DFT results

We ran PBEsol+DMFT on MnN (I4/mmm) and found that its largest long-lived d-shell local moment in the paramagnetic state is 3.282 Bohr magnetons and its largest instantaneous d-electron local moment is 3.535 Bohr magnetons. We ran PBEsol+DMFT on CuBC4N4 (P-43m) and found that its largest long-lived d-shell local moment in the paramagnetic state is 0.003 Bohr magnetons and its largest instantaneous d-electron local moment is 0.350 Bohr magnetons. When O replacing N in FeRhCo<sub>2</sub>N (P2/m) (1-in-6 replacement) is calculated with PBEsol+DMFT, the largest long-lived d-shell local moment in the paramagnetic state is 2.583 Bohr magnetons and the largest instantaneous d-electron local moment is 2.828 Bohr magnetons. When FeTeO<sub>3</sub>F (P2<sub>1</sub>/c) is calculated with PBEsol+DMFT (remark: not the ground state), the largest long-lived d-shell local moment in the paramagnetic state is 4.743 Bohr magnetons and the largest instantaneous d-electron local moment is 4.767 Bohr magnetons. We ran PBEsol+DMFT on MnVCrWO<sub>8</sub> (Cmm2) and found that its largest long-lived d-shell local moment in the paramagnetic state is 4.601 Bohr magnetons and its largest instantaneous d-electron local moment is 4.646 Bohr magnetons. When TiPdIn (P-62m) is calculated with PBEsol+DMFT, the largest long-lived d-shell local moment in the paramagnetic state is 0.416 Bohr magnetons, the largest instantaneous d-electron local moment is 1.687 Bohr magnetons and the mass enhancement factor is 1.463. We ran PBEsol+DMFT on a free-standing 2D crystal of AuCoF<sub>6</sub> (P-1) (thickness of 2 layers) and found that its largest long-lived d-shell local moment in the paramagnetic state is 3.768 Bohr magnetons and its largest instantaneous d-electron local moment is 3.797 Bohr magnetons. When Mn replacing Cr in CrTaC<sub>2</sub> (R-3m) (14.3% Mn substitution) is calculated with PBEsol+DMFT, the largest long-lived d-shell local moment in the paramagnetic state is 1.635 Bohr magnetons and the largest instantaneous d-electron local moment is 2.358 Bohr magnetons. When Bi replacing Sn in Ba<sub>3</sub>MnSn<sub>2</sub>O<sub>9</sub> (P-3m1) (1-in-4 replacement) is calculated with PBEsol+DMFT, the largest long-lived d-shell local moment in the paramagnetic state is 3.275 Bohr magnetons and the largest instantaneous d-electron local moment is 3.462 Bohr magnetons. When HfTiSn (P6<sub>3</sub>/mmc) is calculated with PBEsol+DMFT, the largest long-lived d-shell local moment in the paramagnetic state is 0.246 Bohr magnetons, the largest instantaneous d-electron local moment is 1.603 Bohr magnetons and the mass enhancement factor is 1.204. We ran PBEsol+DMFT on Sb substituting for Nb (site 2 of 2) in Nb3MnSe6 (P6322) (1 in 12) and found that its largest long-lived d-shell local moment in the paramagnetic state is 4.087 Bohr magnetons and its largest instantaneous d-electron local moment is 4.174 Bohr magnetons. We ran PBEsol+DMFT on neutral antisite P on the Cr sublattice in CrPd<sub>5</sub>P (P4/mmm) (28 atoms per supercell) and found that its largest long-lived d-shell local moment in the paramagnetic state is 4.416 Bohr magnetons and its largest instantaneous d-electron local moment is 4.492 Bohr magnetons. We ran PBEsol+DMFT on a neutral Mo vacancy in ZrMoO<sub>4</sub> (Cmmm) (24 atoms per supercell) and found that its largest long-lived d-shell local moment in the paramagnetic state is 1.756 Bohr magnetons and its largest instantaneous d-electron local moment is 2.143 Bohr magnetons. When Mo replacing Si in orthorhombic ZnSiN<sub>2</sub> (Pna2<sub>1</sub>) (1-in-8 replacement) is calculated with PBEsol+DMFT, the largest long-lived d-shell local moment in the paramagnetic state is 1.719 Bohr magnetons and the largest instantaneous d-electron local moment is 2.173 Bohr magnetons. We ran PBEsol+DMFT on Ba<sub>2</sub>YMoO<sub>6</sub> (Fm-3m) and found that its largest long-lived d-shell local moment in the paramagnetic state is 0.691 Bohr magnetons, its largest instantaneous d-electron local moment is 1.635 Bohr magnetons and its mass enhancement factor is 1.777. When VTaO<sub>4</sub> (P2/c) is calculated with PBEsol+DMFT, the largest long-lived d-shell local moment in the paramagnetic state is 1.944 Bohr magnetons and the largest instantaneous d-electron local moment is 2.145 Bohr magnetons. When Ir replacing Ni in ilmenite NiTiO<sub>3</sub> (R-3) (1-in-8 replacement) is calculated with PBEsol+DMFT, the largest long-lived d-shell local moment in the paramagnetic state is 1.861 Bohr magnetons and the largest instantaneous d-electron local moment is 1.902 Bohr magnetons. We ran PBEsol+DMFT on Cu2Sb-type MnAlGe and found that its largest long-lived d-shell local moment in the paramagnetic state is 2.109 Bohr magnetons and its largest instantaneous d-electron local moment is 2.685 Bohr magnetons. When ordered FeS<sub>0.5</sub>Se<sub>0.5</sub> (P4mm) is calculated with PBEsol+DMFT, the largest long-lived d-shell local moment in the paramagnetic state is 0.465 Bohr magnetons and the largest instantaneous d-electron local moment is 1.923 Bohr magnetons. We ran PBEsol+DMFT on a neutral H interstitial in Mn2Ga2S5 (P-3m1) (36-atom cell) (remark: not the ground state) and found that its largest long-lived d-shell local moment in the paramagnetic state is 4.729 Bohr magnetons and its largest instantaneous d-electron local moment is 4.758 Bohr magnetons. When Fe substituting for Co in TiCo2P2 (P-3m1) (16.7% Fe) is calculated with PBEsol+DMFT, the largest long-lived d-shell local moment in the paramagnetic state is 0.297 Bohr magnetons and the largest instantaneous d-electron local moment is 1.700 Bohr magnetons. When Ni<sub>6</sub>Cu<sub>5</sub>Al (Immm) is calculated with PBEsol+DMFT, the largest long-lived d-shell local moment in the paramagnetic state is 0.179 Bohr magnetons, the largest instantaneous d-electron local moment is 0.982 Bohr magnetons and the mass enhancement factor is 1.621. We ran PBEsol+DMFT on Fe replacing Cr (site 1 of 2) in Cr<sub>4</sub>BiSe<sub>8</sub> (R-3m) (1-in-8 replacement) and found that its largest long-lived d-shell local moment in the paramagnetic state is 3.176 Bohr magnetons and its largest instantaneous d-electron local moment is 3.416 Bohr magnetons. We ran PBEsol+DMFT on MgCrO<sub>3</sub> (R-3) and found that its largest long-lived d-shell local moment in the paramagnetic state is 1.943 Bohr magnetons and its largest instantaneous d-electron local moment is 2.313 Bohr magnetons. We ran PBEsol+DMFT on P replacing S (next to 2 Mo and 1 V) in V<sub>2</sub>TiMoS<sub>8</sub> (Pmm2) (12.5% P substitution) and found that its largest long-lived d-shell local moment in the paramagnetic state is 1.028 Bohr magnetons and its largest instantaneous d-electron local moment is 2.008 Bohr magnetons. When Ru<sub>5</sub>Ir<sub>4</sub> (I4/mmm) is calculated with PBEsol+DMFT, the largest long-lived d-shell local moment in the paramagnetic state is 0.113 Bohr magnetons, the largest instantaneous d-electron local moment is 1.580 Bohr magnetons and the mass enhancement factor is 1.118. We ran PBEsol+DMFT on the (1 1 0) surface plane of MoMn<sub>2</sub>Al (P4/mmm) (4.2 Å thick film) and found that its largest long-lived d-shell local moment in the paramagnetic state is 1.702 Bohr magnetons, its largest instantaneous d-electron local moment is 2.581 Bohr magnetons and its mass enhancement factor is 3.203. We ran PBEsol+DMFT on the (10-11) surface plane of BaV<sub>2</sub>F<sub>6</sub> (P-31m) (14.3 Å thick film) (remark: not the ground state) and found that its largest long-lived d-shell local moment in the paramagnetic state is 2.970 Bohr magnetons and its largest instantaneous d-electron local moment is 3.004 Bohr magnetons. We ran PBEsol+DMFT on CrPt<sub>6</sub>In (P4/mmm) and found that its largest long-lived d-shell local moment in the paramagnetic state is 3.464 Bohr magnetons and its largest instantaneous d-electron local moment is 3.725 Bohr magnetons. We ran PBEsol+DMFT on neutral antisite Cr on the Ni sublattice (next to 4 Cr and 8 Ni) in CrFeNi<sub>6</sub> (P4/mmm) (32 atoms per supercell) and found that its largest long-lived d-shell local moment in the paramagnetic state is 2.525 Bohr magnetons and its largest instantaneous d-electron local moment is 2.960 Bohr magnetons. When CoGaGe (P4/nmm) is calculated with PBEsol+DMFT, the largest long-lived d-shell local moment in the paramagnetic state is 0.290 Bohr magnetons, the largest instantaneous d-electron local moment is 1.377 Bohr magnetons and the mass enhancement factor is 1.476. When H replacing O (4-fold site) in orthorhombic LaTiO<sub>3</sub> (Pnma) (1-in-24 replacement) is calculated with PBEsol+DMFT, the largest long-lived d-shell local moment in the paramagnetic state is 0.527 Bohr magnetons and the largest instantaneous d-electron local moment is 1.452 Bohr magnetons.